Calculated properties

SevenNet-0 (machine-learned potential) gives Ba2GaNbO6 (Fm-3m) a formation energy per atom of -2.6 eV atom⁻¹.
HSE06 hybrid DFT gives monoclinic FeReAu<sub>2</sub>Ga<sub>4</sub> (No. 10) ((2+2) SL) (remark: doubtful: it includes the strain energy of another functional's geometry) a formation energy per atom of 0.0 eV atom⁻¹.
SevenNet-l3i5 (machine-learned potential) predicts that tetragonal Zr<sub>2</sub>FeZn (No. 123) (remark: doubtful: it relaxed to a cell whose proportions differ from the given one's by over 8%) has a C11 of 179.1 GPa, a C12 of 110.4 GPa, a C13 of 119.9 GPa, a C33 of 160.4 GPa and a C44 of -18.77 GPa.
DFT-LDA predicts that rhombohedral TaNbS<sub>4</sub> (No. 160) ((2+2) SL) has a formation energy per atom of -1.2 eV atom⁻¹.
r2SCAN meta-GGA predicts that Ga4Se4TeS (Pmm2) (2 + 2 superlattice) has a ρ of 4.423 g/cc, an avg. NN distance r<sub>NN</sub> of 2.383 Å, a unit-cell parameter a of 7.161 Å, a b lattice parameter of 7.165 Å, a c-axis length of 11.04 Å and a mean Te–neighbor distance (2 nearest neighbors) of 2.552 Å.
DFT-LDA gives 3R-NbSe<sub>2</sub> a N(E) within ~0.4 eV of E<sub>F</sub> of 0.718 states/eV per atom.
LDA (VWN) predicts that orthorhombic CdHgSn<sub>2</sub>Se<sub>2</sub> (No. 49) ((1+1) SL) (remark: doubtful) has a N(E) within ~0.4 eV of E<sub>F</sub> of 0.188 states/eV per atom.
MS-PBEl gives rhombohedral HfTiC (No. 160) ((1+1) SL) a N(E) within ~0.4 eV of E<sub>F</sub> of 0.441 states/eV per atom.